With HSE06 on r²SCAN geometries, we obtain for an O atom (bonded to 1 In, 1 Ga and 1 Zn; to 2 In, 1 Ga and 1 Zn without the defect; 3.28 Å from the defect) at an O vacancy (charge 0; the missing O was bonded to 2 In and 2 Ga; nearest metals Ga at 1.7 Å, In at 1.9 Å, Ga at 2.6 Å, In at 2.7 Å and Ga at 3.6 Å) in a-In–Ga–Zn–O with cation ratio In:Ga:Zn = 2:3:1 (remark: such values missed their lab check; a learned potential made the glass) an oxygen-17 quadrupolar coupling C_Q of 3.79 MHz.
Calculations on an O atom (bonded to 3 In at 2.04 to 2.15 Å) in a-In-Ga-O (cation ratio In:Ga = 1:1) (defect-free, melt-quenched sample 6) with r²SCAN with semicore states (remark: such values missed their lab check; a learned potential made the glass) yield an oxygen-17 quadrupolar coupling C_Q of 3.18 MHz.
Calculations on an O atom (bonded to 3 In and 1 Zn; 3.42 Å from the defect) at an O vacancy (charge +2; the missing O was bonded to 1 In and 2 Zn; nearest metals Zn at 2.0 Å, Zn at 2.1 Å, In at 2.3 Å, Zn at 3.2 Å and In at 3.6 Å) in a-In-Zn-O (cation ratio In:Zn = 5:1) with HSE06 on r²SCAN geometries (remark: such values missed their lab check; a learned potential made the glass) yield an oxygen-17 quadrupolar coupling C_Q of 3.40 MHz.
Calculations on an O atom (bonded to 3 In and 1 Ga; 2.57 Å from the defect) at interstitial H (charge -1; as H on metal; nearest metals In at 1.9 Å, In at 2.0 Å, In at 2.7 Å, In at 2.9 Å and In at 3.5 Å) in a-In–Ga–Zn–O with cation ratio In:Ga:Zn = 4:1:1 with HSE06 on r²SCAN geometries (remark: such values missed their lab check; a learned potential made the glass; usually not the lowest form at this charge) yield an oxygen-17 quadrupolar coupling C_Q of -2.82 MHz.
With HSE06 on r²SCAN geometries, we obtain for an O atom (bonded to 1 In and 3 Zn; 2.49 Å from the defect) at interstitial H (charge -1; as a hydroxyl; nearest metals Zn at 2.4 Å, Zn at 2.4 Å, Zn at 2.4 Å, Zn at 2.4 Å and In at 2.5 Å) in a-In-Zn-O (cation ratio In:Zn = 1:2) (remark: such values missed their lab check; a learned potential made the glass; it may ionize in a larger cell; metals trap two of the electrons, and in HSE06 such forms are almost never as stable as charge +1) an oxygen-17 quadrupolar coupling C_Q of -2.29 MHz.
Calculations on an O atom (bonded to 1 In and 2 Ga; 3.34 Å from the defect) at interstitial H (charge +1; as a hydroxyl; nearest metals Ga at 2.4 Å, Ga at 2.6 Å, Ga at 2.9 Å, Ga at 2.9 Å and In at 3.1 Å) in amorphous In-Ga oxide (In:Ga = 1:5) with HSE06 on r²SCAN geometries (remark: such values missed their lab check; a learned potential made the glass; includes a lasting rearrangement of the glass) yield an oxygen-17 quadrupolar coupling C_Q of -3.96 MHz.
With HSE06 on r²SCAN geometries, we obtain for an O atom (bonded to 3 In and 1 Zn; 3.88 Å from the defect) at interstitial H (charge -1; as H on metal; nearest metals Zn at 1.6 Å, Zn at 1.7 Å, In at 2.9 Å, In at 3.3 Å and Zn at 3.6 Å) in a-In-Zn-O (cation ratio In:Zn = 2:1) (remark: such values missed their lab check; a learned potential made the glass; usually not the lowest form at this charge; includes a lasting rearrangement of the glass) an oxygen-17 quadrupolar coupling C_Q of 1.99 MHz.
Calculations on an O atom (bonded to 1 Ga and 3 Zn at 1.84 to 2.15 Å) in amorphous Ga-Zn oxide (Ga:Zn = 1:1) (defect-free, quenched sample 3) with r²SCAN with semicore states (remark: such values missed their lab check; a learned potential made the glass) yield an oxygen-17 quadrupolar coupling C_Q of -3.07 MHz.
Calculations on an O atom (bonded to 2 Ga and 2 Zn; 3.90 Å from the defect) at an O vacancy holding one H (charge +1; as H on metal; the missing O was bonded to 1 Ga and 2 Zn; nearest metals Ga at 1.8 Å, Zn at 1.9 Å, Zn at 2.6 Å, Zn at 3.4 Å and Ga at 3.4 Å) in a-Ga-Zn-O (cation ratio Ga:Zn = 1:2) with r²SCAN (remark: such values missed their lab check; a learned potential made the glass) yield an oxygen-17 quadrupolar coupling C_Q of -4.00 MHz and an asymmetry parameter η of the electric field gradient tensor of 0.75.
With LAK on r²SCAN geometries, we obtain for an O atom (bonded to 3 Ga at 1.84 to 1.88 Å) in amorphous Ga-Zn oxide (Ga:Zn = 5:1) (defect-free, quenched sample 6) (remark: such values missed their lab check; a learned potential made the glass) an oxygen-17 quadrupolar coupling C_Q of 5.08 MHz.
Calculations on an O atom (bonded to 2 In and 1 Ga; 2.76 Å from the defect) at an O vacancy (charge +2; the missing O was bonded to 4 In; nearest metals In at 2.4 Å, In at 2.4 Å, In at 2.6 Å, In at 2.7 Å and Ga at 3.3 Å) in a-In–Ga–Zn–O with cation ratio In:Ga:Zn = 3:2:1 with r²SCAN (remark: such values missed their lab check; a learned potential made the glass; includes a lasting rearrangement of the glass) yield an oxygen-17 quadrupolar coupling C_Q of 5.03 MHz and an asymmetry parameter η of the electric field gradient tensor of 0.61.
With HSE06 on r²SCAN geometries, we obtain for an O atom (bonded to 2 In and 1 Ga; 2.85 Å from the defect) at an O vacancy with one H 3.3 Å away (charge -1; as H on metal; the missing O was bonded to 2 Ga and 1 Zn; the metals nearest to the vacant site are Ga at 1.6 Å, In at 2.0 Å, Ga at 2.2 Å, Zn at 3.3 Å and In at 3.7 Å) in a-In–Ga–Zn–O with cation ratio In:Ga:Zn = 10:1:1 (remark: such values missed their lab check; a learned potential made the glass; it may ionize in a larger cell; metals trap two of the electrons, and in HSE06 such forms are almost never as stable as charge +1; includes a lasting rearrangement of the glass) an oxygen-17 quadrupolar coupling C_Q of 6.04 MHz.
Calculations on an O atom (bonded to 3 Ga; 2.84 Å from the defect) at an O vacancy holding two H (charge +2; as one H on metal and a hydroxyl; the missing O was bonded to 3 Ga; nearest metals Ga at 1.7 Å, Ga at 2.1 Å, Ga at 2.9 Å, Ga at 3.3 Å and Ga at 3.4 Å) in Ga2O3 in the amorphous phase with r²SCAN (remark: such values missed their lab check; a learned potential made the glass) yield an oxygen-17 quadrupolar coupling C_Q of 6.56 MHz and an asymmetry parameter η of the electric field gradient tensor of 0.17.
With HSE06 on r²SCAN geometries, we obtain for an O atom (bonded to 4 In; 3.77 Å from the defect) at an O vacancy holding two H (charge +2; as one H on metal and a hydroxyl; the missing O was bonded to 4 In; nearest metals In at 2.1 Å, In at 2.5 Å, In at 2.6 Å, In at 3.1 Å and In at 3.7 Å) in a-In–Ga–Zn–O with cation ratio In:Ga:Zn = 3:1:1 (remark: such values missed their lab check; a learned potential made the glass) an oxygen-17 quadrupolar coupling C_Q of -1.50 MHz.
With r²SCAN, we obtain for an O atom (bonded to 1 In and 2 Ga; to 3 In and 1 Ga without the defect; 2.45 Å from the defect) at an O vacancy with one H 2.6 Å away (charge -1; as H on metal; the missing O was bonded to 3 In and 1 Ga; the metals nearest to the vacant site are In at 1.7 Å, Ga at 2.2 Å, In at 2.2 Å, Ga at 2.5 Å and Ga at 3.5 Å) in a-In-Ga-O (cation ratio In:Ga = 2:1) (remark: such values missed their lab check; a learned potential made the glass; metals trap two of the electrons, and in HSE06 such forms are almost never as stable as charge +1) an oxygen-17 quadrupolar coupling C_Q of -5.81 MHz and an asymmetry parameter η of the electric field gradient tensor of 0.77.
With r²SCAN with semicore states, we obtain for an O atom (bonded to 3 Ga at 1.84 to 2.01 Å) in a-In–Ga–Zn–O with cation ratio In:Ga:Zn = 1:4:1 (defect-free, melt-quenched sample 3) (remark: such values missed their lab check; a learned potential made the glass; the sign means little, as η is near 1) an oxygen-17 quadrupolar coupling C_Q of -3.35 MHz.